DFT results

Within MS1, Ga incorporated on the In sublattice in Pt9ZnIn2 in P4/mmm (on 1 of 4 sublattice sites) (remark: doubtful: it includes the strain energy of another functional's geometry) is found to have a ΔE_sub of -0.33 eV.